Calculated properties

Q: What does hybrid DFT (HSE06) give for interstitial H near SiO2 on polar GaN faces (inside the a-SiO2 film, 0.1 Å from its boundary with nitrogen-face GaN(000-1) (interface no. 2), bonding partners 1 N at net charge +1, 1 Si at net charge -1) (remark: one site in one model)?
A: The net spin moment (charge state -1) is 0.00 μB, the length of the H atom's shortest bond, to Si (charge state -1) is 1.436 Å and the intrinsic atomic orbital (IAO) charge of the H atom (charge state -1) is -0.20 e.

Q: What does optB88-vdW//rev-vdW-DF2 give for the loss of one H atom from adsorbed H2O2 to the Rh(111) surface, leaving OOH* and H* (remark: the same calculation in rev-vdW-DF2 missed its lab check; only an estimate, as no saddle converged; further bonds break past the saddle)?
A: The activation barrier from the adsorbed reactant is 0.48 eV and the energy of the transition state relative to the gas-phase reactant is -0.18 eV.

Task: estimate the BEEF-vdW on rescaled rev-vdW-DF2 geometries result for subsurface hydrogen occupying an interstitial position in Si-terminated PtSi(011) (axes b < a < c, 1.3 H atoms/nm², most stable site up to 2.37 Å deep) (remark: the same calculation in rev-vdW-DF2 missed its lab check on pure metals; a host atom moved far off its site; reference state: run without spin, though it may be magnetic).
Answer: energy relative to H on the surface 1.65 eV

Q: What does r2SCAN + SOC give for CrB-type YGe (r2SCAN cell and atomic positions, with b > a > c)?
A: The mean Fermi velocity is 5.57 ×10⁵ m/s.

Q: What does a collision-limit estimate on ωB97M-V//PBE0-D3(BJ) give for the gas-phase reaction Zr(MeCp)Et3 → Zr(MeCp)Et2 + Et (remark: not checked against measurements)?
A: The log10 of an upper bound on the high-pressure rate constant in s⁻¹ (200 °C) is -9.4, the log10 of an upper bound on the high-pressure rate constant in s⁻¹ (300 °C) is -4.3 and the log10 of an upper bound on the high-pressure rate constant in s⁻¹ (400 °C) is -0.7.

Task: estimate the PBE0-D3(BJ)//ωB97X-D3(BJ) result for Ti(CH3)Cl3 + SiH4 → Ti(SiH3)Cl3 + CH4 (silylation, gas phase) (remark: not checked against measurements).
Answer: activation enthalpy at 298 K (from separated reactants, singlet path) 100.1 kJ/mol

Q: What does HSE06 on r2SCAN geometries give for an In atom (bonded to 4 O and 1 H; to 4 O without the defect; 2.28 Å from the defect) at interstitial H (charge -1; as H on metal; nearest metals Ga at 1.6 Å, In at 2.3 Å, Zn at 2.7 Å, Ga at 3.0 Å and Ga at 3.0 Å) in low-density a-InGaZnO4 model with ρ = 4.75 g·cm⁻³ (remark: such values missed their lab check, which had only other elements; a learned potential made the glass; usually not the lowest form at this charge; includes a lasting rearrangement of the glass)?
A: The quadrupole coupling C_Q of ¹¹⁵In is 272 MHz.

Task: estimate the DFT (r2SCAN) result for an O atom (bonded to 1 In, 2 Ga and 1 Zn; 3.36 Å from the defect) at interstitial H (charge -1; as a hydroxyl; nearest metals Zn at 2.5 Å, In at 2.7 Å, Ga at 2.7 Å, Ga at 2.9 Å and Ga at 3.0 Å) in amorphous In-Ga-Zn oxide (In:Ga:Zn = 2:1:2) (remark: such values missed their lab check; a learned potential made the glass; it may ionize in a larger cell; metals trap two of the electrons, and in HSE06 such forms are almost never as stable as charge +1; includes a lasting rearrangement of the glass).
Answer: quadrupole coupling C_Q of ¹⁷O 5.18 MHz and field-gradient asymmetry η 0.33

Q: What does RPBE give for a Ru(0001) B step with a triangular microfacet, Cu at every third edge position and a single Ru adatom at it (remark: functionals disagree on its spin; the added element's arrangement is assumed)?
A: The energy at the step's foot relative to the terrace is -0.420 eV.

Task: estimate the harmonic transition-state theory on rev-vdW-DF2 result for the loss of one F atom from adsorbed AlFI2 to the Al/Co-terminated CoAl(110) surface, leaving AlI2* and F* (remark: this method missed its lab check on barriers; a bond is so stretched that an adsorbate may be little more than its pieces; the barrier may be too low, as DFT didn't follow the whole path).
Answer: log10 of the backward rate constant in s⁻¹ (300 °C, per site at unit coverages) 7.0

Task: estimate the RPBE on rescaled rev-vdW-DF2 geometries result for a single Si-for-Ni substitution 0.1 Å deep in the Ni/Si-terminated NiSi(010) slab (cell edges b₀ < a₀ < c₀) (remark: the same calculation in rev-vdW-DF2 missed its lab check on pure metals).
Answer: substitution energy (Si taken from solid Si, Ni returned to ferromagnetic solid Ni) 0.81 eV and segregation energy (from the like site 5.0 Å deep, negative if this site is favored) -1.66 eV

Task: estimate the ωB97M-V//r2SCAN+rVV10 result for the reaction SiMe3(OMe) → SiMe3* + OMe* (with further changes of bonds; SiMe3(OMe) = methoxytrimethylsilane) on a-HfO2 with an OH site density of 6.7 sites/nm² (supercell area of 1.19 nm²) (remark: not checked against measurements; one patch of a glass that a learned potential made; other bonds change too).
Answer: reaction energy (from the separated reactants to the adsorbed products) -1.52 eV

Task: estimate the scalar-relativistic MP2 result for the isolated neutral Be–Ge diatomic system (most stable electronic state found within the spin-unrestricted approach) (remark: unlike r2SCAN's).
Answer: net number of unpaired spins (1.1 Å apart) 0.00

Task: estimate the r2SCAN+rVV10 on rescaled rev-vdW-DF2 geometries result for C at a subsurface interstitial site of the Co/Si-terminated CoSi(100) surface (1.3 C atoms/nm², lowest-energy site 2.15–4.3 Å below the surface) (remark: the same calculation in rev-vdW-DF2 missed its lab check on pure metals; the slab may have a lower magnetic state).
Answer: energy relative to C on the surface 2.33 eV

Q: What does DFT (r2SCAN) give for an added Rh atom in a-Ta50N32O18 (starting positions at the largest voids, after relaxation, mean over sites) (remark: a learned potential made the glass)?
A: The Bader charge of Rh (at rest) is -0.75 e, the Bader volume of Rh (at rest) is 19.0 Å³, the magnetic moment of Rh (at rest) is 0.0 μB and the distance from Rh to its nearest atom (at rest) is 2.16 Å.

Q: What does harmonic transition-state theory on optB88-vdW//rev-vdW-DF2 give for the elementary step cyclo[CH(O)CH2CHCHCHCHCH2CH]* + O* -> cyclo[C(O)CH2CHCHCHCHCH2CH]* + OH* on the Cu(111) surface (remark: the same calculation in rev-vdW-DF2 missed its lab check on barriers)?
A: The log10 of the forward rate constant in s⁻¹ (200 °C, per site at unit coverages) is 3.0, the log10 of the forward rate constant in s⁻¹ (300 °C, per site at unit coverages) is 4.9, the log10 of the forward rate constant in s⁻¹ (400 °C, per site at unit coverages) is 6.3 and the log10 of the backward rate constant in s⁻¹ (300 °C, per site at unit coverages) is -4.0.

Q: What does transition-state theory on HSE06-D3(BJ)//r2SCAN+rVV10 give for the reaction [C2H5O]* + Ru(EtCp)2 → EtCp* + [C2H5O]Ru(EtCp) (Ru(EtCp)2 = bis(ethylcyclopentadienyl)ruthenium) at a full inhibitor layer of ethanol (bound by EtOH + OH* → C2H5O* + H2O; 5.6 per nm²), less one molecule per cell, on Cu2O(100) slab with 5.6 bridge-bonded OH per nm² (native Cu oxide model) (surface cell area 1.43 nm², p = 10 Pa) (remark: not checked against measurements; from a constrained structure, not a true saddle; with estimated vibrations)?
A: The log10 of the rate constant of the reaction from the adsorbed state in s⁻¹ (250 °C) is -33.3.

Q: What does transition-state theory on RPBE//r2SCAN+rVV10 give for the etch step Cl2(g) → Cl (on 1 O) + Cl (on 1 Ti) (Cl2 breaking its Cl-Cl bond) on clean rutile TiO2(110) surface (cell area 1.15 nm²) (remark: not checked against measurements; sensitive to the slab's thickness)?
A: The log10 of the rate of crossing the barrier in s⁻¹ (from the gas at 1 Torr, per free site, 25 °C) is -17.4, the log10 of the rate of crossing the barrier in s⁻¹ (from the gas at 1 Torr, per free site, 250 °C) is -9.1 and the log10 of the rate of crossing the barrier in s⁻¹ (from the gas at 1 Torr, per free site, 600 °C) is -4.6.

Task: estimate the CCSD(T)//PBE0-D3(BJ) result for the gas-phase reaction Ru(Me-amd)2(CO)2 → Ru(Me-amd)(CO)2 + Me-amd (Me-amd: N,N'-dimethylacetamidinato) (remark: not checked against measurements; the program warned about an electronic state).
Answer: bond dissociation enthalpy at 298 K 335.3 kJ/mol

Task: estimate the scalar-relativistic Hartree-Fock result for an isolated pair of neutral Fe and Hf atoms (lowest electronic state found, relative to the separate atoms) (remark: not checked against measurements; lacks spin-orbit coupling, which matters here).
Answer: interaction energy (1 Å apart) 125.9 eV, interaction energy (1.1 Å apart) 76.57 eV, interaction energy (1.2 Å apart) 47.56 eV, interaction energy (1.3 Å apart) 30.46 eV, interaction energy (1.4 Å apart) 20.39 eV and interaction energy (1.5 Å apart) 14.21 eV

Task: estimate the r2SCAN+rVV10 result for an In atom (in CH3In; bonded to C, and to 2 Si of the surface) of reacted InMe3 (split into CH3In (on Si) and 2 × CH3 (on Si)) on bare Si(100) p(2×2) surface with tilted dimers (at a coverage of 0.85/nm²) (remark: other products may be lower).
Answer: bond length In-C 2.17 Å, shortest bond length In-Si (to the surface) 2.65 Å, longest bond length In-Si (to the surface) 2.66 Å and height above the adsorbate-free surface's top heavy atom 1.4 Å

Q: What does DFT (PBEsol) give for interstitial Cl in trigonal Pd2Al3 in P-3m1 (remark: not checked against measurements; a host atom left its site as it relaxed)?
A: The formation energy relative to that of Cl's most stable site (extreme Pd-rich limit, where a native defect costs no energy) is 0.00 eV, the formation energy relative to that of Cl's most stable site (extreme Al-rich limit, where a native defect costs no energy) is 0.81 eV and the formation energy relative to that of Cl's most stable site (chemical potentials midway between their two extremes) is 0.35 eV.

Task: estimate the ωB97M-V without VV10//ωB97X-D3(BJ) result for gaseous SnMe3(OSiMe3) (name: trimethyl(trimethylsiloxo)tin).
Answer: dipole moment 1.94 D

Task: estimate the transition-state theory on rev-vdW-DF2//r2SCAN+rVV10 result for the reaction Ru(chd)(CO)2* + H2 → Ru(chd)(CO)(H2)* + CO on methylated amorphous SiO2 (a model of SiOCH), with 2.8 Si-CH3 and 1.4 OH per nm², carrying the product of Ru(chd)(CO)3 → Ru(chd)(CO)2* + CO (surface cell area 1.45 nm², p = 10 Pa) (remark: not checked against measurements; an approximate top, which may be no true saddle; an unconfirmed saddle; one patch of a glass that a learned potential made; the slab may have a lower form; with estimated vibrations).
Answer: log10 of the net rate per site in s⁻¹, ignoring competing reactions (150 °C) -14.9, log10 of the net rate per site in s⁻¹, ignoring competing reactions (250 °C) -11.5, log10 of the net rate per site in s⁻¹, ignoring competing reactions (350 °C) -9.3 and log10 of the net rate per site in s⁻¹, ignoring competing reactions (450 °C) -7.8